crystal & method & remark & result & experimental value \\
\hline
cubic RbF(100) on top of cubic SrTiO3(100), fit 2 & r²SCAN+rVV10 with HSE06 band edges & - & valence-band offset (RbF minus SrTiO3) -2.34 eV; conduction-band offset (RbF minus SrTiO3) 2.06 eV & - \\
fluorite CaF2(111) on top of hexagonal BaAgSb(10-10) & r²SCAN+rVV10 with HSE06 band edges & - & valence-band offset (CaF2 minus BaAgSb) -6.50 eV; conduction-band offset (CaF2 minus BaAgSb) 2.64 eV & - \\
cubic NaCl(100) on top of rhombohedral KHoS2(10-14) & r²SCAN+rVV10 with HSE06 band edges & 4f levels left out & valence-band offset (NaCl minus KHoS2) -2.64 eV; conduction-band offset (NaCl minus KHoS2) 0.865 eV & - \\
P-3m1 MgBr2(0001) on P3121 BaZnO2(10-10) & r²SCAN+rVV10 with HSE06 band edges & - & valence-band offset (MgBr2 minus BaZnO2) -2.27 eV; conduction-band offset (MgBr2 minus BaZnO2) -0.794 eV & - \\
tetragonal ZrO2(001) on top of cubic Si(100), fit 2 & r²SCAN+rVV10 with HSE06 band edges & - & valence-band offset (ZrO2 minus Si) -4.18 eV; conduction-band offset (ZrO2 minus Si) 0.397 eV & the interface of Si with ZrO2: valence band offset = 2.95 eV (Si's edge is the higher, film, XPS), conduction band offset = 1.4 eV (ZrO2's edge is the higher, derived from measured valence band offset, photoemission) \\
orthorhombic YAlO3(001) on top of orthorhombic NdGaO3(100) & r²SCAN+rVV10 with HSE06 band edges & 4f levels left out & valence-band offset (YAlO3 minus NdGaO3) -0.0175 eV; conduction-band offset (YAlO3 minus NdGaO3) 1.66 eV & - \\
rock-salt CdO(100) on top of tetragonal Zr3GeO8(001) & r²SCAN+rVV10 with HSE06 band edges & - & valence-band offset (CdO minus Zr3GeO8) 1.77 eV; conduction-band offset (CdO minus Zr3GeO8) -3.07 eV & - \\
monoclinic Al2Ge2O7(110) on top of cubic CdS(110) & r²SCAN+rVV10 with HSE06 band edges & - & valence-band offset (Al2Ge2O7 minus CdS) -1.70 eV; conduction-band offset (Al2Ge2O7 minus CdS) 1.85 eV & - \\
P-3m1 SrMg2N2(10-11) on Fm-3m YN(100) & r²SCAN+rVV10 with HSE06 band edges & - & valence-band offset (SrMg2N2 minus YN) 0.121 eV; conduction-band offset (SrMg2N2 minus YN) 2.00 eV & - \\
trigonal MgO2H2(0001) on top of antifluorite K2S(111) & r²SCAN+rVV10 with HSE06 band edges & - & valence-band offset (MgO2H2 minus K2S) -1.70 eV; conduction-band offset (MgO2H2 minus K2S) 1.49 eV & - \\
cubic SrF2(111) on top of cubic InP(111)A, fit 3 & r²SCAN+rVV10 with HSE06 band edges & - & valence-band offset (SrF2 minus InP) -5.29 eV; conduction-band offset (SrF2 minus InP) 2.40 eV & the interface of SrF2 with InP: valence band offset = 6.4 eV (in size, (001) face, photoemission), conduction band offset = 3.46 eV (in size, (001) face, photoemission) \\
cubic ZrO2(111) on top of monoclinic Te2O5(10-1) & r²SCAN+rVV10 with HSE06 band edges & - & valence-band offset (ZrO2 minus Te2O5) 0.00615 eV; conduction-band offset (ZrO2 minus Te2O5) 1.67 eV & - \\